First-principles data

crystal  space group  method  net spin moment [μ_B/atom]
Fe2LaPbO6  R32, No. 155  DFT-PBE  0.67